C$_{2}$RuTa$_{3}$ [P6$_{3}$/mmc, No. 194]; MACE-MPA-0 (machine-learned potential); shear modulus (Hill average) 124.5 GPa; Young's modulus (Hill average) 320.8 GPa; elastic constant C11 435.7 GPa; elastic constant C12 169.2 GPa; elastic constant C13 171.4 GPa; elastic constant C33 385.7 GPa
CuFe$_{2}$O$_{6}$Sr$_{3}$ [P4/mmm, No. 123], (001) biaxial strain, ε = +1.6%; r2SCAN; density of states within about 0.4 eV of the Fermi level 0.183 states/eV per atom; spin polarisation near the Fermi level -34.76 %; largest spin moment on one atom 3.207 μB
Ru$_{3}$Si$_{3}$VZr$_{2}$ [Amm2, No. 38], +4.5% axial strain in the [001] direction; PBEsol; density of states within about 0.2 eV of the Fermi level 0.723 states/eV per atom; spin polarisation near the Fermi level 2.08 %; energy relative to the unstrained cell 20.71 meV/atom; uniaxial stress, positive in tension 9.750 GPa
MoO$_{6}$W [P4mm, No. 99], under an applied pressure of 1.5 GPa; SevenNet-0 (machine-learned potential); volume 14.4 Å³ per atom
Ag$_{2}$AsIPb [P3m1, No. 156]; LDA; volume 25.7 Å³ per atom
BiAlPAs [Pmm2]; SevenNet-l3i5 (machine-learned potential); volume 28.2 Å³ per atom
CdO$_{2}$Pb, two-dimensional crystal, isotropic in-plane strain of +1%; PBEsol (remark: doubtful); ionization potential 3.96 eV
NbSe2, sheet, -1.2% biaxial strain in its plane; WC; density of states within about 0.2 eV of the Fermi level 0.865 states/eV per atom
Co$_{4}$NbTi [Pmma, No. 51], (010)-plane biaxial strain: +2.4%, cell clamped out of plane; PBEsol (remark: doubtful); net moment 0.32 μB per atom
W2IrNi [Pmmm]; RPBE (remark: doubtful: it includes the strain energy of another functional's geometry); energy of formation -0.10 eV per atom
HfN$_{4}$Zr$_{3}$ [C2/m, No. 12]; rev-vdW-DF2 (remark: doubtful: it includes the strain energy of another functional's geometry); energy of formation -2.06 eV per atom
Ag$_{3}$Al$_{3}$Cu$_{4}$ [P3m1, No. 156], (0001) biaxial strain, ε = +4.5%; r2SCAN; strain normal to the (0001) plane -3.859 %
Ge$_{3}$PtRu$_{3}$Si [Pm, No. 6]; PBE; density 10.25 g/cm³; mean distance to the nearest neighbour 2.485 Å; lattice constant a 5.870 Å; lattice constant b 3.140 Å; lattice constant c 6.540 Å; β of the conventional cell 90.82 °
Cu$_{7}$Ni [Cmmm, No. 65], under an applied pressure of 16 GPa; EAM (force field); volume 10.6 Å³ per atom
MgCdAl4O8 [F-43m]; r2SCAN; Poisson's ratio (Hill average) 0.311; longitudinal speed of sound in a polycrystal 8.489 km/s; transverse speed of sound in a polycrystal 4.445 km/s; elastic Debye temperature 686.9 K
GePb$_{3}$Sn$_{2}$ [Imm2, No. 44]; SevenNet-0 (machine-learned potential) (remark: doubtful: it relaxed to a cell whose proportions differ from the given one's by over 8%; without LO-TO splitting); top optical phonon 183 cm⁻¹